First-principles data

Crystal  Symmetry  Method  net magnetic moment μ [μ_B/atom]
thallium manganese uranium selenide Tl3Mn2USe6  #12  r2SCAN+rVV10  0.92
ScZr4Co5 intermetallic  #123  r2SCAN meta-GGA  0.42
CrRh9Pt2 intermetallic  #123  r2SCAN meta-GGA  0.05
Ba4Rh2In3 intermetallic  #12  r2SCAN meta-GGA  0.07
Ni2Au intermetallic  #227  r2SCAN meta-GGA  0.35
BaCeAgSeS2  Cmcm  r2SCAN+rVV10  0.00
strontium copper neptunium oxide Sr2CuNpO6  #12  r2SCAN meta-GGA  0.00
calcium rhodium platinum arsenide Ca2Rh3PtAs4  #115  r2SCAN meta-GGA  0.06
La2FeRuAs2O2  #115  r2SCAN meta-GGA  0.00
CrSn(PO4)2  #11  r2SCAN+U  0.00
manganese indium fluoride MnInF3  #221  r2SCAN+U  0.00
MgCo6AsP3  #187  r2SCAN meta-GGA  0.00
TiCo3Ga2 intermetallic  #123  r2SCAN meta-GGA  0.00
Cs2WSCl5  #107  r2SCAN+U+rVV10  0.00
strontium aluminum ruthenium oxide SrAlRuO6  #149  r2SCAN meta-GGA  0.00
KTl2NpCl8  P2/m  r2SCAN+rVV10  0.17